First-principles data

hybrid DFT (HSE06) predicts that orthorhombic Sc$_{2}$Ba$_{2}$O$_{5}$ in Pbam (at 6 GPa) has a distance from barium to the furthest atom in its first coordination sphere of 2.912 angstrom and a ΔV/V$_{0}$ of -4.940 %. hybrid DFT (HSE06) predicts that orthorhombic HgBa$_{2}$As$_{2}$ in Cmc2$_{1}$ (-2.4% biaxial strain in the (001) plane) has a distance from barium to the furthest atom in its first coordination sphere of 3.466 angstrom. hybrid DFT (HSE06) predicts that monoclinic SnBa$_{5}$S$_{6}$ in C2/m (-3% biaxial strain in the (100) plane) has a distance from barium to the furthest atom in its first coordination sphere of 3.228 angstrom and an ε$_{⊥}$ (normal to the (100) plane) of 2.794 %. DFT (r2SCAN) predicts that monoclinic AgScBaSe$_{3}$ in P2$_{1}$/m (-1.6% biaxial strain in the (001) plane) has a distance from barium to the furthest atom in its first coordination sphere of 3.646 angstrom and an ε$_{⊥}$ (normal to the (001) plane) of 1.698 %. hybrid DFT (HSE06) gives orthorhombic CBTS in I222 a distance from barium to the furthest atom in its first coordination sphere of 3.315 angstrom. DFT (r2SCAN) gives orthorhombic Hg$_{4}$Sr$_{2}$Ba in Immm (-3% biaxial strain in the (001) plane) a distance from barium to the furthest atom in its first coordination sphere of 3.890 angstrom and an ε$_{⊥}$ (normal to the (001) plane) of 3.152 %. DFT (r2SCAN) gives monoclinic In$_{2}$Au$_{4}$Ba$_{3}$ in C2/m (-1.6% uniaxial strain along [010]) a distance from barium to the furthest atom in its first coordination sphere of 4.058 angstrom and an avg. transverse strain ε$_{T}$ of 0.778 %. DFT (PBEsol) predicts that BaFePtP2 in F222 (-3% uniaxial strain along [110]) has a distance from barium to the furthest atom in its first coordination sphere of 4.448 angstrom and an avg. transverse strain ε$_{T}$ of 0.285 %. DFT (r2SCAN) gives orthorhombic Ru$_{2}$BaGe$_{2}$ in Fddd (+3% biaxial strain in the (010) plane) a distance from barium to the furthest atom in its first coordination sphere of 3.792 angstrom and an ε$_{⊥}$ (normal to the (010) plane) of -2.347 %. hybrid DFT (HSE06) predicts that BaSiP2O8 in C2/m (-2.4% biaxial strain in the (001) plane) has a distance from barium to the furthest atom in its first coordination sphere of 2.922 angstrom and an ε$_{⊥}$ (normal to the (001) plane) of 1.190 %. DFT (r2SCAN) predicts that Ba2Lu2O5 in Ima2 (-0.75% biaxial strain in the (100) plane) has a distance from barium to the furthest atom in its first coordination sphere of 2.935 angstrom and an ε$_{⊥}$ (normal to the (100) plane) of 0.802 %. DFT (r2SCAN) predicts that monoclinic Cu$_{8}$CaBaP$_{4}$ in C2/m (+1.5% biaxial strain in the (100) plane) has a distance from barium to the furthest atom in its first coordination sphere of 3.578 angstrom and an ε$_{⊥}$ (normal to the (100) plane) of -0.848 %. DFT (r2SCAN) gives BaAs3 in C2/m (-2% uniaxial strain along [001]) a distance from barium to the furthest atom in its first coordination sphere of 3.774 angstrom and an avg. transverse strain ε$_{T}$ of 0.520 %.